Simulation summary

Within rVV10, In₃Gd in Pm-3m, cubic is found to have a mean atomic volume of 26 Å^3/atom.